DFT results

Formula & Symmetry & Functional & Average nearest-neighbor distance around Hg (CN = 2) [Å] & Average nearest-neighbor distance around Cd (CN = 2) [Å] \\
\hline
K2PdCdHgCl8 & Cm & HSE06 & 2.347 & 2.411 \\